Calculated properties

1. hexagonal Pd₆InSb (P6̄m2), neutral N interstitial defect, 24-atom cell: r2SCAN largest displacement of a host atom 0.329 Å
2. triclinic MgCd₇S₄Se₄ (P1), neutral interstitial Cd, 32-atom cell: r2SCAN largest displacement of a host atom 0.307 Å
3. rhombohedral Sr₂AsCl (R3̄m), neutral interstitial As, 28-atom cell: r2SCAN largest displacement of a host atom 0.661 Å
4. orthorhombic Pb₅Sn₃S₈ (Pmm2), neutral vacant S site (site 2 of 6), 32-atom cell: r2SCAN (remark: doubtful: the cells may differ in a second way, such as a distortion that only some of them made, so their differences needn't come from the stated change) largest displacement of a host atom 0.511 Å
5. HfTi2O6 (P1), neutral Li interstitial, 36-atom cell: HSE06 largest displacement of a host atom 0.214 Å
6. cubic Gd₂Ir₂O₇ (Fd3̄m), neutral interstitial O, 44-atom cell: PBEsol largest displacement of a host atom 1.484 Å
7. tetragonal Ti₆Ga₂C (P4/mmm), neutral interstitial C, 36-atom cell: r2SCAN largest displacement of a host atom 0.145 Å
8. trigonal La₇YCo₃ (P3), neutral O interstitial defect, 33-atom cell: PBEsol largest displacement of a host atom 0.739 Å
9. tetragonal Ba₂TaS₂Se₂ (I4/mmm), neutral vacant Se site, 35-atom cell: r2SCAN largest displacement of a host atom 0.280 Å
10. Y6RuO12 (R-3), neutral H interstitial, 38-atom cell: r2SCAN largest displacement of a host atom 0.331 Å
11. tetragonal YGe₂TaO₈ (I4̄), neutral Li interstitial defect, 24-atom cell: r2SCAN largest displacement of a host atom 0.171 Å
12. orthorhombic La₄Ga₃Sn (Pmm2), neutral vacant Sn site, 32-atom cell: r2SCAN largest displacement of a host atom 0.094 Å
13. Y8Si3PTe4 (R-3m), neutral Si interstitial, 32-atom cell: r2SCAN largest displacement of a host atom 0.453 Å
14. rhombohedral Ga₅Al₃N₄P₄ (R3m), neutral O interstitial defect, 48-atom cell: r2SCAN largest displacement of a host atom 0.538 Å
15. Ta3Nb2TiC6 (P1), neutral C interstitial, 24-atom cell: r2SCAN largest displacement of a host atom 0.333 Å
16. Sc4Pd2CuIn (R-3m), neutral In-on-Pd antisite, 32-atom cell: r2SCAN largest displacement of a host atom 0.169 Å
17. Sr2Rh4CuSb3 (P-4m2), neutral Kr interstitial, 30-atom cell: r2SCAN largest displacement of a host atom 1.101 Å
18. monoclinic BaMgAu₂Zn₂ (C2/m), neutral O interstitial defect, 24-atom cell: r2SCAN largest displacement of a host atom 0.182 Å
19. orthorhombic TiMnO₄ (Cccm), neutral H interstitial defect, 36-atom cell: r2SCAN largest displacement of a host atom 0.687 Å
20. monoclinic Y₆TaNbO₁₄ (C2/m), neutral interstitial Nb, 44-atom cell: HSE06 largest displacement of a host atom 0.402 Å
21. NpB2 (P6/mmm), neutral H interstitial, 24-atom cell: PBEsol largest displacement of a host atom 0.312 Å
22. rock salt LiF, neutral interstitial Li, 32-atom cell: r2SCAN largest displacement of a host atom 0.592 Å
23. trigonal La₂Pd₃Zn₆ (P31m), neutral interstitial Zn, 33-atom cell: r2SCAN largest displacement of a host atom 0.409 Å
24. triclinic RbSnCl₂I (P1̄), neutral He interstitial defect, 30-atom cell: HSE06 largest displacement of a host atom 0.227 Å